Task: estimate the r²SCAN result for B2 Mg2 Ru5 Si1 (P4/mbm).
Answer: electric field gradient Vzz at B 0.23 ×10²¹ V/m², B quadrupolar asymmetry parameter ηQ 0.67, B quadrupolar coupling constant CQ (absolute value) 0.223 MHz and highest nuclear quadrupole resonance frequency of boron 0.120 MHz

Task: estimate the r²SCAN result for Au1 Ge1 Pd14 (Amm2).
Answer: density of states at the Fermi level with spin-orbit coupling 1.27 per eV per atom

Task: estimate the r²SCAN result for Fe1 Pt1 Rh2 (Pmm2).
Answer: σ_abs/V for a small spherical nanoparticle in water at λ = 400–700 nm 8.3 μm²/μm³ and σ_abs/V for a small spherical nanoparticle in water at λ = 700–1350 nm 2.4 μm²/μm³

Q: What does HSE06 give for Ca1 Fe1 P2 Ru1 (I-4m2)?
A: The theoretical band gap Eg is 0.00 eV.

Task: estimate the r²SCAN result for Au2 Ca1 Sb1 (Fm-3m).
Answer: density of states at the Fermi level with spin-orbit coupling 0.51 per eV per atom

Task: estimate the r²SCAN result for Ga1 Mo4 S4 Te4 (F-43m).
Answer: me* (DOS) 5.3 m₀, effective density of states in the conduction band at 300 K 3e+20 cm⁻³, CB1–CB2 separation within the CBM spin channel 0.81 eV, energy separation to the opposite-spin conduction band minimum 0.83 eV, hole eff. mass 4.0 m₀ and effective hole mass for density of states calculations 3.7 m₀

Q: What does r2SCAN+U+rVV10 give for TlMoBr5 (P-1)?
A: The effective density of states in the valence band at 300 K is 1e+20 cm⁻³, the energy offset ΔE to the next same-spin valence band is 0.03 eV and the energy distance to the opposite-spin VBM is 0.28 eV.

Task: estimate the r²SCAN result for SrSi23 (Pm-3n).
Answer: average Bader charge of Sr 1.40 e and average Bader charge of Si -0.06 e